DFT results

a free-standing (101) film of 6 cation layers cut from tetragonal (P42/nmc) ZrO2, indexed on a 3.6 × 3.6 × 5.2 Å cell, bare, doped with 1 Be for Zr and 1 O vacancy per 45 Å² cell, dopants in the second cation layer
functional: r2SCAN on r2SCAN+rVV10 geometries
remark: not checked against measurements; the doped film is only metastable
Be solution energy with wurtzite BeO as the Be source and monoclinic ZrO2 as the sink: 1.626 eV per Be
E_vac offset change vs. undoped film (dopant-side face − far face): -0.93 eV

substrate-free film of 7 cation planes cut parallel to (100) from a halite-type MgO crystal (Fm-3m), 3×3, bare, 1 Be for Mg per cell (79 Å²), dopants in the topmost cation layer
functional: PBEsol on r2SCAN+rVV10 geometries
remark: not checked against measurements
solution energy (taking up wurtzite BeO and giving off rock-salt MgO): 1.487 eV per Be
E_vac offset change vs. undoped film (dopant-side face − far face): 0.26 eV